DFT results

Compound & Space group & Functional & Result \\
\hline
Zn2SnSiAs4 & I-42m & r²SCAN+SOC & mean atomic volume 23.2 A^3/atom \\
Cd2SnSiP4 & I-4 & HSE & calculated band gap 1.97 eV \\